Relaxed structures from a DFT study of interstitial C in MgZn3Se4 (P-43m)

They can include metastable forms and reference structures, such as a clean host or a free molecule. Learned potentials proposed many of the starting structures, and made any amorphous part.

A periodic cell (CMg6Se24Zn18, atomic moments summing to 1.2 μB), relaxed in r2SCAN with forces of up to 0.32 eV/Å left:
49
Lattice="-5.7376 -5.7376 5.7376 -5.7376 5.7376 5.7376 -5.7376 0 -11.4751" pbc="T T T"
Zn -8.574 0.003 -8.619
Se -9.956 -1.483 -7.248
Se -7.272 1.414 -7.09
Mg -11.509 -5.678 -5.654
Mg -5.762 -0.04 -5.69
Zn -8.687 2.848 -5.683
Zn -8.665 -2.813 -5.617
Se -12.952 4.254 -4.257
Se -7.213 -1.468 -4.183
Se -10.043 1.441 -4.164
Se -10.122 -4.155 -4.149
C -12.923 -1.453 -3.269
Zn -5.844 2.855 -2.956
Zn -2.9 -0.086 -2.913
Zn -8.614 -0.036 -2.787
Zn -11.525 2.881 -2.809
Zn -11.551 -2.764 -2.611
Zn -14.217 -0.089 -2.594
Se -7.207 1.467 -1.454
Se -10.028 4.278 -1.452
Se -7.194 -4.292 -1.44
Se -4.265 -1.491 -1.423
Se -9.942 -1.459 -1.311
Se -12.954 1.563 -1.313
Mg -5.737 0 0.022
Zn -8.623 2.861 -0.017
Zn -8.55 -2.908 0.071
Mg -11.484 0.015 0.056
Se -7.211 4.276 1.4
Se -10.028 -4.29 1.479
Se -7.148 -1.499 1.511
Se -13.039 -1.435 1.455
Se -9.996 1.486 1.49
Se -4.254 1.495 1.465
Zn -5.666 -2.938 2.848
Zn -8.596 -0.021 2.844
Zn -5.745 2.946 2.822
Zn -14.406 0.044 2.891
Zn -11.47 2.853 2.915
Se -10.116 -1.475 4.132
Se -7.199 -4.37 4.172
Se -7.223 1.543 4.18
Se -4.368 4.261 4.367
Zn -8.813 -3.069 5.429
Mg -5.549 0.216 5.514
Mg -11.417 0.004 5.75
Zn -8.612 2.82 5.777
Se -7.299 -1.401 6.371
Se -9.897 1.356 7.285

A periodic cell (CMg6Se24Zn18), relaxed in r2SCAN:
49
Lattice="-5.7376 -5.7376 5.7376 -5.7376 5.7376 5.7376 -5.7376 0 -11.4751" pbc="T T T"
Mg -5.783 0.008 -11.408
Se -7.261 -1.43 -9.945
Se -7.253 1.508 -7.185
Zn -8.656 -2.833 -5.715
Mg -5.82 0.014 -5.723
Zn -8.654 2.9 -5.729
Se -10.063 1.519 -4.257
Se -10.058 -4.224 -4.249
Se -12.93 -1.426 -4.245
Se -7.286 -1.424 -4.244
Se -4.363 1.47 -4.233
Zn -2.885 0.015 -2.872
Zn -8.651 0.062 -2.865
Zn -11.509 -2.833 -2.835
Zn -5.785 -2.752 -2.812
Zn -14.312 -0.011 -2.815
Zn -11.519 2.901 -2.84
Se -7.237 -4.311 -1.542
Se -7.281 1.592 -1.522
Se -10.063 4.329 -1.469
Se -10.035 -1.42 -1.435
Se -4.324 -1.323 -1.437
Se -12.974 1.515 -1.431
Zn -8.815 -3.085 -0.142
Mg -11.484 0.084 0.044
Mg -5.835 0.233 0.048
Zn -8.664 2.926 0.013
Se -6.804 -2.126 1.069
Se -12.975 -1.426 1.429
C -7.281 -0.385 1.506
Se -10.088 1.606 1.505
Se -4.259 1.577 1.516
Se -7.221 4.315 1.463
Zn -14.396 -0.012 2.815
Zn -8.585 0.134 2.846
Zn -11.514 -2.769 2.872
Zn -2.916 0.045 2.884
Zn -5.777 2.921 2.902
Zn -5.634 -3.108 3.07
Se -9.984 -1.406 4.232
Se -4.33 -1.436 4.284
Se -7.259 1.606 4.342
Se -7.278 -4.276 4.36
Mg -11.474 0.017 5.722
Mg -5.797 0.077 5.735
Zn -8.637 -2.768 5.769
Zn -8.689 2.988 5.768
Se -9.95 1.422 7.227
Se -10.041 -1.412 10.043

A periodic cell (CMg12Se48Zn36, atomic moments summing to 1.2 μB), relaxed in r2SCAN with forces of up to 0.15 eV/Å left:
97
Lattice="5.7376 11.4751 5.7376 5.7376 5.7376 -11.4751 -5.7376 11.4751 -5.7376" pbc="T T T"
Se 1.353 15.737 -13.068
Se 4.252 24.422 -12.947
Zn 2.629 14.096 -11.78
Mg 5.729 5.752 -11.479
Zn 2.881 8.626 -11.461
Mg 5.709 22.927 -11.501
Mg 5.744 11.524 -11.449
Mg 0.052 17.208 -11.433
Zn 2.846 20.044 -11.439
Se 4.124 15.815 -10.881
Se 4.288 10.024 -10
Se 1.464 12.939 -10.002
Se -1.483 15.757 -10.016
Se 7.206 18.678 -9.992
Se 4.254 21.472 -10.007
Se 7.101 13.055 -9.931
Se 1.562 18.592 -9.916
C 4.413 15.867 -9.074
Zn 5.663 25.781 -8.677
Zn 2.891 5.756 -8.575
Zn 0.01 8.63 -8.568
Zn 5.746 8.618 -8.591
Zn -2.872 11.519 -8.575
Zn 2.908 11.481 -8.592
Zn 8.537 11.535 -8.614
Zn -0.021 14.373 -8.619
Zn 0.039 20.03 -8.611
Zn 5.719 20.085 -8.602
Zn 2.851 22.933 -8.6
Zn 5.688 14.5 -8.38
Zn 3.021 17.148 -8.358
Se 4.312 7.199 -7.179
Se 1.488 10.028 -7.19
Se 7.216 10 -7.197
Se -1.464 12.97 -7.191
Se 1.424 15.723 -7.153
Se 1.453 21.484 -7.196
Se 7.209 21.474 -7.21
Se 4.26 24.398 -7.204
Se 4.264 12.917 -7.143
Se 7.302 15.804 -7.09
Se 4.307 18.785 -7.077
Zn 2.886 8.597 -5.747
Mg 0.001 11.486 -5.734
Mg 5.761 11.451 -5.724
Zn 2.842 14.318 -5.719
Zn 8.637 14.335 -5.699
Zn -2.884 14.369 -5.746
Mg -0.021 17.244 -5.735
Mg 5.768 17.251 -5.681
Zn 2.84 20.142 -5.667
Mg 5.727 22.928 -5.727
Se 1.469 7.207 -4.29
Se -1.487 10.012 -4.286
Se 4.31 9.964 -4.277
Se 7.209 12.937 -4.265
Se -4.282 12.962 -4.283
Se 4.262 15.746 -4.283
Se -1.531 15.814 -4.29
Se 9.993 15.774 -4.28
Se 1.448 18.695 -4.251
Se 1.453 12.933 -4.241
Se 7.237 18.718 -4.221
Se 4.264 21.517 -4.213
Zn 0.007 2.89 -2.863
Zn 2.859 5.752 -2.867
Zn -0.01 8.614 -2.908
Zn -2.889 11.484 -2.901
Zn 2.919 11.454 -2.913
Zn 5.731 14.342 -2.885
Zn -0.036 14.417 -2.938
Zn 2.86 17.213 -2.879
Zn -0.02 20.098 -2.851
Se -1.465 7.115 -1.584
Se -1.498 13.027 -1.562
Se 1.452 4.303 -1.46
Se 4.246 7.224 -1.463
Se 1.524 9.98 -1.539
Se 4.277 12.932 -1.483
Se 1.461 15.739 -1.485
Se 7.209 15.738 -1.479
Se 4.26 18.684 -1.47
Se 1.457 21.498 -1.462
Mg 0.175 11.667 -0.251
Zn 2.832 8.596 0.041
Mg 5.734 11.479 0.009
Zn 2.867 14.323 -0.022
Zn 8.603 14.336 -0.011
Mg 5.744 17.214 -0.021
Zn 2.848 20.076 -0.009
Se 4.281 15.711 1.417
Se 1.444 18.656 1.439
Se 4.256 10.014 1.47
Se 7.2 12.955 1.473
Zn 2.849 17.143 2.793
Zn 2.893 11.48 2.893
Se 4.275 12.973 4.27

A periodic cell (CMg12Se48Zn36, atomic moments summing to 1.1 μB), relaxed in r2SCAN:
97
Lattice="5.7376 11.4751 5.7376 5.7376 5.7376 -11.4751 -5.7376 11.4751 -5.7376" pbc="T T T"
Zn -0.005 14.354 -14.344
Zn 2.876 17.25 -14.305
Se 1.465 15.761 -12.94
Se 4.254 24.447 -12.925
Mg 5.726 5.773 -11.453
Mg 0.003 11.469 -11.471
Zn -2.864 14.341 -11.462
Zn 2.867 14.351 -11.484
Mg -0.001 17.215 -11.465
Zn 2.875 20.087 -11.473
Se 4.298 9.98 -10.052
Se 1.468 12.948 -10.015
Se 7.21 12.966 -9.991
Se -1.468 15.747 -10.002
Se 4.266 15.752 -10.007
Se 1.463 18.691 -10.004
Se 4.321 21.476 -10.045
Se 7.19 24.423 -9.998
Zn 2.871 11.411 -8.694
Zn 2.872 5.754 -8.608
Zn 0.005 8.639 -8.579
Zn 5.741 8.608 -8.607
Zn -2.87 11.485 -8.603
Zn 8.611 11.508 -8.593
Zn -0.002 14.342 -8.61
Zn 5.744 14.385 -8.588
Zn 2.877 17.227 -8.61
Zn 8.562 17.233 -8.594
Zn 5.755 20.091 -8.627
Zn 2.965 22.895 -8.597
Se 4.292 12.832 -7.319
Se 4.275 7.209 -7.199
Se 1.489 10.033 -7.203
Se 7.22 10.002 -7.215
Se -1.466 12.955 -7.198
Se 1.471 15.747 -7.2
Se 7.154 15.815 -7.157
Se 4.252 18.728 -7.235
Se 1.472 21.509 -7.216
Se 7.21 21.486 -7.213
Se 4.283 24.427 -7.195
Zn 2.728 14.089 -5.933
Zn 8.616 20.078 -5.763
Zn 2.867 8.607 -5.742
Zn -2.91 8.679 -5.665
Mg -0.037 11.442 -5.743
Mg 5.75 11.444 -5.743
Zn -2.857 14.366 -5.724
Zn 8.579 14.381 -5.737
Mg 0.017 17.235 -5.709
Zn 2.843 20.098 -5.736
Mg 5.646 17.334 -5.648
Se 4.554 15.04 -4.548
Se 1.473 7.205 -4.275
Se 4.264 10.008 -4.266
Se 7.319 12.833 -4.284
Se 1.418 12.904 -4.258
Se -4.256 12.957 -4.258
Se -1.465 15.769 -4.26
Se 9.997 15.757 -4.264
Se 1.355 18.824 -4.262
Se 4.264 21.487 -4.263
Se -1.48 10.036 -4.217
C 4.133 16.775 -4.154
Se 7.228 18.728 -4.245
Zn -0.001 2.881 -2.866
Zn -2.867 5.744 -2.877
Zn 2.871 5.743 -2.867
Zn 0 8.598 -2.874
Zn 5.738 8.618 -2.86
Zn 2.862 11.455 -2.867
Zn 0.021 14.399 -2.861
Zn 2.871 17.518 -2.856
Zn -0.07 20.168 -2.821
Zn 5.938 14.093 -2.721
Se 1.476 4.277 -1.468
Se -1.466 7.207 -1.467
Se 4.279 7.208 -1.468
Se 1.466 9.995 -1.469
Se -1.439 12.975 -1.458
Se 7.207 15.745 -1.464
Se 1.554 15.814 -1.547
Se 4.26 12.896 -1.423
Se 4.279 18.822 -1.35
Se 1.454 21.527 -1.445
Mg 0.037 17.216 -0.05
Mg 0.021 5.759 0.003
Zn 2.865 8.601 0.002
Mg 5.739 11.441 0.046
Mg 0.006 11.478 0
Zn 2.868 14.387 -0.021
Mg 5.718 17.23 -0.009
Se 1.471 12.967 1.445
Se 4.21 10.033 1.487
Se 7.201 12.953 1.472
Se 4.273 15.755 1.467
Se 4.268 12.946 4.256

A periodic cell (CMg6Se24Zn18, charge -2), relaxed in r2SCAN with forces of up to 0.13 eV/Å left:
49
Lattice="-5.7376 -5.7376 5.7376 -5.7376 5.7376 5.7376 -5.7376 0 -11.4751" pbc="T T T"
Zn -8.486 -0.009 -8.588
Se -9.966 -1.438 -7.195
Se -7.101 1.335 -7.049
Zn -8.675 -2.897 -5.69
Zn -8.571 2.803 -5.74
Mg -5.575 -0.17 -5.236
Se -10.098 -4.351 -4.254
Se -10.04 1.487 -4.26
Se -12.936 -1.527 -4.236
Se -7.307 -1.669 -4.143
Zn -2.482 0.355 -3.201
Zn -8.567 0.027 -2.919
Zn -11.574 2.851 -2.851
Zn -11.502 -2.947 -2.777
Zn -5.718 2.831 -2.822
Se -4.483 -0.535 -2.524
Se -10.053 -1.372 -1.537
Se -13.003 1.416 -1.431
Se -7.207 1.446 -1.411
Se -10.131 4.204 -1.372
C -4.722 -1.958 -1.145
Zn -8.487 -2.648 -0.17
Mg -5.561 -0.279 -0.165
Zn -8.64 2.814 0.022
Mg -11.504 -0.017 0.066
Se -9.932 -3.898 1.266
Se -4.204 1.357 1.411
Se -7.089 4.193 1.413
Se -12.993 -1.497 1.521
Se -7.156 -1.406 1.478
Se -10.048 1.441 1.524
Zn -5.63 -2.807 2.802
Zn -5.687 2.737 2.816
Zn -14.502 -0.126 2.901
Zn -8.568 0.012 2.857
Zn -11.382 2.613 3.343
Se -7.029 -4.189 4.266
Se -9.955 -1.478 4.275
Se -13.129 1.259 4.341
Se -7.194 1.468 4.282
Se -4.257 4.172 4.255
Zn -8.917 2.986 5.451
Zn -8.582 -2.918 5.717
Mg -11.425 -0.014 5.728
Mg -5.764 5.622 5.724
Mg -5.756 -0.015 5.751
Se -7.276 4.182 7.148
Se -9.973 1.426 7.215
Zn -8.634 -0.052 8.613

A periodic cell (CMg6Se24Zn18, atomic moments summing to 1.2 μB), relaxed in r2SCAN with forces of up to 0.16 eV/Å left:
49
Lattice="-5.7376 -5.7376 5.7376 -5.7376 5.7376 5.7376 -5.7376 0 -11.4751" pbc="T T T"
Se -7.18 -1.363 -10.031
Se -7.166 1.548 -7.287
Mg -5.807 0.031 -5.755
Zn -8.603 2.91 -5.777
Mg -11.476 -5.497 -5.692
Zn -8.887 -2.689 -5.695
C -10.415 -3.654 -4.554
Se -7.283 -1.447 -4.27
Se -10.003 1.517 -4.284
Zn -11.482 -2.782 -3.103
Zn -5.774 -2.85 -2.893
Zn -2.851 -0.007 -2.851
Zn -11.506 2.894 -2.905
Zn -8.64 0.032 -2.845
Zn -14.387 0.097 -2.794
Zn -5.629 2.74 -2.804
Se -10.069 -1.459 -1.511
Se -4.3 -1.443 -1.48
Se -7.163 -4.236 -1.382
Se -7.222 1.467 -1.43
Se -13.005 1.617 -1.442
Se -10.036 4.204 -1.373
Zn -8.684 -2.836 -0.012
Mg -11.561 0.027 -0.035
Mg -5.747 0.01 0.023
Zn -8.617 2.824 0.087
Se -14.985 0.667 1.29
Se -9.981 -4.328 1.449
Se -7.286 -1.423 1.449
Se -4.278 1.516 1.448
Se -12.787 -1.636 1.511
Se -10.071 1.449 1.484
Se -7.202 4.283 1.478
Zn -5.796 -2.786 2.834
Zn -2.855 0.079 2.845
Zn -8.644 0.032 2.894
Zn -5.718 2.904 2.873
Zn -13.975 -0.378 3.281
Se -7.242 -4.183 4.246
Se -4.362 -1.317 4.195
Se -10.037 -1.435 4.286
Se -7.245 1.539 4.252
Zn -8.624 -2.796 5.747
Mg -5.802 0.095 5.746
Zn -8.602 2.944 5.741
Mg -11.425 0.045 5.823
Se -7.32 -1.319 7.198
Se -10.006 1.573 7.242
Se -10.065 -1.408 10.022

A periodic cell (CMg12Se48Zn36, charge +2), relaxed in r2SCAN:
97
Lattice="5.7376 11.4751 5.7376 5.7376 5.7376 -11.4751 -5.7376 11.4751 -5.7376" pbc="T T T"
Se 1.779 21.274 -13.175
Se 1.419 15.771 -12.953
Se 4.204 12.94 -12.915
Mg 5.694 11.472 -11.456
Zn 2.82 14.355 -11.469
Mg -0.066 17.23 -11.493
Mg 5.711 5.849 -11.352
Zn 3.089 19.862 -11.33
Se 3.919 10.14 -10.151
Se 1.356 13.01 -10.037
Se 4.264 15.724 -10.021
Se -1.549 15.774 -10.027
Se 1.443 18.664 -10.035
Se 7.225 18.679 -9.974
Se 4.25 21.501 -10.017
Se 7.168 24.432 -9.995
Zn 4.749 8.6 -8.605
C 6.68 8.601 -8.608
Zn 2.676 11.589 -8.576
Zn 5.72 14.334 -8.605
Zn -0.066 14.41 -8.636
Zn 2.866 17.189 -8.621
Zn 8.61 17.2 -8.579
Zn 5.698 20.055 -8.63
Zn 2.811 22.962 -8.616
Zn 8.567 22.951 -8.612
Zn 5.689 25.818 -8.617
Se 7.091 21.511 -7.266
Se 1.378 10.027 -7.2
Se 4.263 12.89 -7.244
Se -1.489 12.96 -7.225
Se 1.473 15.72 -7.238
Se 7.176 15.738 -7.215
Se 4.217 18.688 -7.229
Se 9.981 18.702 -7.151
Se 1.438 21.485 -7.228
Se 4.207 24.432 -7.236
Se 3.895 7.053 -7.082
Mg 5.743 11.35 -5.875
Zn -2.653 14.579 -5.887
Zn 2.874 14.321 -5.764
Zn 8.571 14.358 -5.751
Mg 5.661 17.193 -5.776
Mg 0.128 17.299 -5.795
Zn 8.391 20.037 -5.845
Zn 2.85 20.111 -5.75
Mg 5.661 22.969 -5.753
Mg -0.05 11.498 -5.724
Zn 2.669 8.638 -5.636
Se 7.167 12.863 -4.384
Se -1.487 9.99 -4.272
Se 4.267 9.969 -4.34
Se 1.484 12.913 -4.303
Se 4.226 15.726 -4.291
Se -1.287 15.784 -4.31
Se 9.964 15.769 -4.26
Se 7.083 18.675 -4.285
Se 4.213 21.518 -4.262
Se 1.345 7.176 -4.232
Se 1.483 18.747 -4.231
Se -3.969 13.158 -4.065
Zn -2.612 17.38 -3.08
Zn 5.656 14.234 -2.955
Zn 2.82 5.765 -2.872
Zn 5.721 8.615 -2.885
Zn 2.876 11.443 -2.905
Zn 0.117 14.328 -2.872
Zn 8.385 17.095 -2.925
Zn 2.862 17.218 -2.881
Zn 5.653 20.102 -2.864
Zn 2.806 22.968 -2.864
Zn -0.057 8.587 -2.818
Zn 0.015 20.154 -2.837
Zn -2.655 11.325 -2.654
Se 4.275 7.193 -1.489
Se 1.492 9.964 -1.498
Se 4.23 12.892 -1.485
Se 7.064 15.637 -1.506
Se 1.491 15.746 -1.455
Se 4.217 18.695 -1.455
Se 1.43 4.274 -1.45
Se -1.301 12.892 -1.426
Se -1.443 18.708 -1.447
Se 1.425 21.578 -1.372
Zn 2.89 8.595 -0.015
Mg 5.716 11.466 0
Zn 2.871 14.316 -0.001
Zn 8.543 14.338 -0.02
Mg 0.014 17.202 -0.005
Mg 5.671 17.178 -0.023
Zn 2.807 20.08 0.008
Mg 0.12 11.386 0.066
Se 1.466 7.193 1.464
Se 4.254 10.002 1.481
Se 7.159 12.953 1.477
Se 4.228 15.734 1.486
Zn 5.692 14.336 2.876

A periodic cell (CMg12Se48Zn36, charge +4), relaxed in r2SCAN:
97
Lattice="5.7376 11.4751 5.7376 5.7376 5.7376 -11.4751 -5.7376 11.4751 -5.7376" pbc="T T T"
Se 1.275 18.701 -15.795
Zn 2.897 17.1 -14.309
Zn 0.314 14.221 -14.147
Se 1.511 15.797 -12.834
Mg 0.018 11.48 -11.499
Zn -2.796 14.411 -11.484
Zn 2.916 14.339 -11.404
Mg 0.002 17.26 -11.399
Zn 2.865 20.073 -11.447
Mg 5.764 22.942 -11.441
Zn 2.802 8.78 -11.274
C 5.514 6.445 -10.861
Se 4.283 10.143 -9.958
Se 1.454 12.956 -10.016
Se -1.465 15.782 -9.976
Se 4.292 15.794 -9.992
Se 1.484 18.718 -9.97
Se 4.292 21.474 -10.013
Zn -0.027 8.678 -8.556
Zn -0.008 14.339 -8.612
Zn 5.671 14.323 -8.645
Zn 2.847 17.219 -8.59
Zn 0.037 20.131 -8.584
Zn 5.729 20.11 -8.56
Zn 2.937 22.92 -8.585
Zn 2.823 5.981 -8.489
Zn 2.828 11.572 -8.548
Zn 5.6 8.815 -8.44
Se 4.31 24.482 -7.257
Se 1.47 10.053 -7.187
Se 7.247 10.061 -7.183
Se -1.497 12.928 -7.212
Se 4.288 12.984 -7.166
Se 1.464 15.724 -7.225
Se 7.279 15.799 -7.195
Se 4.298 18.678 -7.224
Se 1.504 21.522 -7.181
Se 7.28 21.466 -7.216
Se 4.288 7.294 -7.111
Se 10.435 18.64 -6.674
Zn 8.237 13.885 -6.058
Zn -2.831 14.439 -5.888
Mg -0.043 17.149 -5.787
Zn 2.934 20.105 -5.775
Mg 0.033 5.724 -5.745
Zn 2.818 8.687 -5.666
Mg 0.008 11.524 -5.716
Mg 5.689 11.454 -5.707
Zn 2.857 14.378 -5.719
Mg 5.735 17.271 -5.707
Se 10.458 16.37 -4.407
Se 1.584 18.543 -4.414
Se 1.444 7.237 -4.27
Se -1.489 10.022 -4.31
Se 1.489 12.972 -4.256
Se -1.498 15.703 -4.269
Se 4.311 15.753 -4.288
Se 4.279 21.5 -4.279
Se 4.266 10.021 -4.22
Se 7.199 12.907 -4.221
Se 7.191 18.741 -4.249
Zn 0.35 19.945 -3.018
Zn 0.271 3.023 -2.945
Zn -2.793 5.75 -2.861
Zn 2.922 5.858 -2.896
Zn 0.007 8.652 -2.869
Zn 2.882 11.513 -2.86
Zn 0.036 14.351 -2.866
Zn 5.741 14.413 -2.864
Zn 2.939 17.19 -2.855
Zn 2.863 22.933 -2.885
Se -1.552 12.987 -1.555
Se 1.514 4.421 -1.458
Se -1.465 7.26 -1.473
Se 4.308 7.267 -1.451
Se 1.474 10.056 -1.458
Se 4.31 12.978 -1.486
Se 1.481 15.771 -1.473
Se 7.299 15.778 -1.53
Se -1.372 18.732 -1.521
Se 4.288 18.686 -1.46
Se 1.417 21.475 -1.5
Mg -0.089 11.519 -0.093
Zn 2.934 14.387 -0.052
Mg 0.006 5.844 0.008
Zn 2.855 8.61 -0.047
Mg 5.776 11.543 -0.016
Zn 2.866 20.093 -0.044
Se 1.409 13.025 1.372
Se 7.27 12.966 1.443
Se 1.501 7.268 1.494
Se 4.363 10.007 1.519
Se 4.317 15.697 1.513
Se 1.52 18.677 1.451
Zn 2.465 11.2 2.349
Zn 2.863 5.727 2.803
Mg 4.523 10.213 4.388

A periodic cell (CMg12Se48Zn36, charge -2), relaxed in r2SCAN:
97
Lattice="5.7376 11.4751 5.7376 5.7376 5.7376 -11.4751 -5.7376 11.4751 -5.7376" pbc="T T T"
Mg 0.043 17.149 -17.099
Se 1.51 18.682 -15.691
Zn 0.062 14.361 -14.34
Se 4.252 12.932 -12.936
Se 1.51 15.782 -12.921
Se 4.246 24.469 -12.918
Zn 2.873 8.579 -11.451
Mg 0.04 11.527 -11.508
Mg 5.738 11.474 -11.473
Zn 2.894 14.361 -11.466
Mg 0.01 17.214 -11.456
Zn 2.967 20.075 -11.498
Se 4.386 21.527 -10.099
Se 4.284 9.996 -9.992
Se 7.209 12.945 -9.997
Se 1.484 12.967 -9.99
Se -1.478 15.742 -10.001
Se 4.285 15.752 -9.993
Se 1.511 18.689 -10.023
Se 7.194 24.425 -10.002
Se 7.196 18.511 -9.881
Zn 2.959 22.976 -8.703
Zn 5.76 8.607 -8.568
Zn 0 8.66 -8.587
Zn -2.809 11.443 -8.568
Zn 2.89 11.486 -8.595
Zn 5.748 14.34 -8.593
Zn 0.006 14.359 -8.57
Zn 2.873 17.213 -8.589
Zn 0.012 20.079 -8.639
Zn 5.763 20.096 -8.649
Zn 8.63 17.124 -8.486
Se 1.54 21.511 -7.321
Se 4.263 7.195 -7.187
Se 1.49 10.035 -7.188
Se 7.238 10.011 -7.192
Se -1.429 12.936 -7.158
Se 4.28 12.943 -7.194
Se 1.484 15.742 -7.174
Se 4.312 18.681 -7.222
Se 7.213 21.458 -7.194
Se 4.277 24.455 -7.215
Se 7.165 15.723 -7.131
Se 10.04 18.589 -7.081
Mg -0.051 17.238 -5.773
Zn 2.949 20.173 -5.836
Zn 2.779 8.524 -5.714
Mg 5.737 11.446 -5.734
Mg 0.051 11.491 -5.666
Zn 2.897 14.326 -5.668
Zn 8.596 14.335 -5.703
Mg 5.701 17.207 -5.67
Zn -2.774 14.351 -5.637
Se 1.39 18.887 -4.497
Se 1.289 7.071 -4.404
Se -1.465 10.01 -4.262
Se 4.242 9.953 -4.309
Se 7.183 12.938 -4.266
Se 4.325 21.539 -4.313
Se 1.49 12.966 -4.191
Se 9.974 15.736 -4.198
Se -1.424 15.772 -4.24
Se 4.229 15.765 -4.218
Se 7.199 18.687 -4.234
Zn 2.427 17.218 -3.049
Zn 2.78 5.765 -2.947
Zn -0.009 8.537 -2.918
Zn 2.879 11.432 -2.873
Zn -2.816 17.227 -2.865
Zn -0.014 20.08 -2.873
Zn -2.767 11.523 -2.807
Zn 5.683 14.332 -2.844
Zn 8.549 17.195 -2.804
Zn 0.343 14.722 -2.709
Zn 0.207 2.725 -2.6
C 1.196 16.255 -1.897
Se 4.176 18.769 -1.644
Se 4.225 7.217 -1.541
Se 1.446 9.964 -1.501
Se -1.333 13.031 -1.51
Se 1.466 21.485 -1.454
Se 1.592 4.282 -1.353
Se 4.366 12.772 -1.443
Se 7.115 15.736 -1.415
Se 2.561 15.974 -0.484
Mg 0.19 17.142 -0.282
Mg 5.218 16.997 -0.152
Zn 2.86 8.604 -0.014
Mg 5.85 11.374 0.025
Mg 0 11.464 -0.035
Zn 8.575 14.349 0.008
Zn 2.892 20.044 -0.012
Zn 3.191 13.94 0.393
Se 4.252 10.014 1.467
Se 7.259 12.894 1.515
Se 4.505 15.582 1.856
Zn 2.866 17.149 2.818

A periodic cell (CMg12Se48Zn36, charge -1, atomic moments summing to 0.5 μB), relaxed in r2SCAN:
97
Lattice="5.7376 11.4751 5.7376 5.7376 5.7376 -11.4751 -5.7376 11.4751 -5.7376" pbc="T T T"
Zn -0.012 14.368 -14.356
Zn 2.852 11.508 -14.34
Zn 2.876 22.924 -14.313
Zn 3.091 16.789 -13.916
Se 4.269 12.933 -12.91
Se 4.267 24.449 -12.941
Se 4.324 18.63 -12.826
Se 1.411 15.589 -12.733
Zn 2.862 8.676 -11.464
Mg -0.02 11.497 -11.476
Mg -0.017 17.285 -11.494
Zn 2.848 20.079 -11.481
Mg 5.726 22.968 -11.48
Mg 5.706 11.472 -11.434
Mg 5.805 17.176 -11.394
Zn 2.903 14.248 -11.339
Se -1.45 15.769 -10.063
Se 4.191 10.075 -9.965
Se 7.206 12.943 -9.974
Se 4.285 15.736 -9.95
Se 1.46 18.697 -9.982
Se 4.258 21.49 -10.014
Se 7.189 24.444 -10.008
Se 1.434 12.907 -9.941
Zn 5.835 8.517 -8.897
Zn 2.893 5.791 -8.613
Zn -0.008 8.661 -8.598
Zn -2.878 11.533 -8.581
Zn 5.757 14.34 -8.552
Zn -0.047 14.353 -8.614
Zn 2.854 17.222 -8.58
Zn 8.638 17.252 -8.564
Zn 5.723 20.092 -8.615
Zn 2.864 22.968 -8.618
Zn 2.818 11.478 -8.52
Se 4.321 7.28 -7.283
Se 7.189 9.947 -7.247
Se 4.272 12.945 -7.163
Se -1.576 13.096 -7.222
Se 1.454 15.744 -7.207
Se 7.221 15.781 -7.176
Se 4.257 18.704 -7.195
Se 1.461 21.517 -7.203
Se 7.178 21.508 -7.218
Se 4.249 24.437 -7.216
Se 1.359 10.086 -7.132
Zn 2.888 8.678 -5.826
Mg 5.789 11.454 -5.759
Zn -3.269 14.545 -5.804
Zn -2.863 8.653 -5.717
Mg -0.26 11.546 -5.672
Zn 2.825 14.326 -5.725
Zn 8.677 14.425 -5.712
Mg -0.033 17.18 -5.714
Mg 5.726 17.239 -5.715
Zn 2.847 20.104 -5.724
C -4.52 13.555 -4.615
Se 1.561 7.21 -4.369
Se -3.345 12.069 -4.427
Se 4.275 10.035 -4.281
Se 1.402 12.918 -4.274
Se 7.236 12.977 -4.299
Se -1.552 15.717 -4.304
Se 4.239 15.748 -4.279
Se 10.09 15.862 -4.282
Se 1.446 18.686 -4.281
Se 7.192 18.729 -4.264
Se 4.241 21.519 -4.267
Se -1.293 9.765 -4.16
Zn 2.956 5.813 -2.961
Zn 5.73 8.643 -2.855
Zn 2.844 11.478 -2.886
Zn -0.093 14.313 -2.899
Zn 5.735 14.352 -2.903
Zn 2.845 17.221 -2.874
Zn 0.172 8.442 -2.8
Zn 0.032 20.114 -2.847
Se 1.375 4.503 -1.673
Se 4.29 7.228 -1.454
Se 4.246 12.966 -1.496
Se 1.409 15.744 -1.509
Se 7.202 15.772 -1.512
Se 4.246 18.705 -1.491
Se 1.445 21.531 -1.453
Se 1.509 9.983 -1.435
Mg 5.714 11.51 -0.005
Zn 2.832 14.377 -0.041
Zn 8.583 14.374 -0.019
Mg 5.735 17.247 -0.035
Mg 0.142 0.282 0.102
Zn 2.89 8.605 0.055
Se 4.218 15.796 1.413
Se 4.278 10.035 1.494
Se 1.5 12.968 1.494
Se 7.178 12.987 1.452
Zn 5.695 14.412 2.817
Se 4.28 13.017 4.281
